Calculated properties

Compound  Symmetry  System  Functional  Remark  Result  measured
Sr-Pt compound Sr3Pt2  R-3  -  r²SCAN+rVV10  -  net magnetic moment μ 0.0 Bohr magnetons per atom  -
NiHf7Ge16O48  P2  -  r2SCAN meta-GGA  -  mass density 5.45 g/cm3; formation energy ΔEcp relative to the most competing phases 99 meV per atom; E_coh 5.69 eV atom⁻¹  -
Ti4GaGe3Sb3Te  P-4m2  -  r2SCAN meta-GGA  -  modulus of rigidity 68 GPa; E 161 GPa  -
NaSr4GdYAl(BO3)6  P1  -  r²SCAN0  -  E_f -3.1 eV atom⁻¹  -
LiSmSi (lithium samarium silicide)  P-62m  -  vdW-DF-cx  -  E_f -0.6 eV atom⁻¹  -
Li3Zr2Ir4Te12 (lithium zirconium iridium telluride)  P-3m1  -  r²SCAN+D4  -  E_f -0.7 eV atom⁻¹  -
NaHf3TaC3S2  R3m  -  r2SCAN meta-GGA  -  modulus of rigidity 104 GPa; E 253 GPa  -
Ga2Si2O7  P21/c  -  derived from a search for surface states (r²SCAN)  may differ on a face or cut of like energy; a learned potential puts a cut that couldn't be used 0.24 J/m² lower  semilocal Eg(surface)/Eg(bulk) 92 %  -
Zr-Co-Cu-Sn compound Zr3Co2CuSn3  Imm2  -  r2SCAN meta-GGA  -  maximum atomic magnetic moment μ_max 0.83 μB; μ0M 0.00 T; unsigned degree of spin polarisation at EF 0.00 %; energy advantage of parallel spin alignment over the best alternative arrangement -12 meV per magnetic atom  -
Cu2ThTi2O7 (copper thorium titanium oxide)  C2/m  elements: metals  HSE06 hybrid DFT  -  minimum anti-site pair energy 2.94 eV  -
Hf2GaC (hafnium gallium carbide)  P6_3/mmc  -  r2SCAN meta-GGA  -  net magnetic moment μ 0.0 Bohr magnetons per atom  -
rhombohedral Bi  -  -  r²SCAN+rVV10  -  K0 35 GPa  bulk modulus = 32.7 GPa (trigonal, single crystal, 295 K, Reuss value from single-crystal elastic constants)